r2SCAN+U+rVV10 shifted to the HSE06 gap predicts that monoclinic NiGa<sub>2</sub>Cl<sub>8</sub> (C2/c) has an onset of direct absorption at 1 per μm of 4.48 eV, a theoretical onset above band gap of 0.09 eV, an onset of direct absorption at 10 per μm of 4.65 eV, a direct absorption at 589 nm of 0.00 per μm and an efficiency of an ideal solar cell 0.5 μm thick by direct absorption of 0.0 %.

r2SCAN+rVV10 predicts that monoclinic Ni<sub>2</sub>TiS<sub>3</sub> (P2<sub>1</sub>/m) has a net moment of 0.00 μB per atom.